According to PBEsol + SOC, Ir3VY2 (R-3m) has a temperature coefficient of resistance (TCR) at room temperature of 0.37 % per K, a resistivity ρ at T = 77 K of 3.5 μΩ-cm, a ρ_wire (8 nm, 300 K, best of three axes) of 27 μΩ-cm, a current-weighted carrier mean free path ℓ (300 K) of 5.6 nm, a transport relaxation time τ_tr (Drude model, 300 K) of 12 fs and an electronic part of the thermal conductivity at room temperature derived from the electrical resistivity via the W–F law of 31 W m-1 K-1.